crystal & symmetry & case & method & first-stage gravimetric mercury release capacity [%] \\
\hline
Hg4Ti6Ta4O25 & P-1 & species: Hg, start: crystal & r2SCAN+U & 9.1 \\